At the r2SCAN meta-GGA level, CuAgZnBr4 (space group P1) (P1 order with 50% unlike pairs) shows a mass per unit volume of 4.774 g cm⁻³, a mean NN distance of 2.415 Å, a unit-cell parameter a of 7.892 Å, a length of lattice vector b of 8.342 Å and a cell parameter along the c axis of 9.867 Å.